## orthorhombic AgY2Se in Cmcm, (110) facet, 7.8 Å film
PET-OMAD-S (machine-learned potential) results
surface formation energy: 1.1 J/m²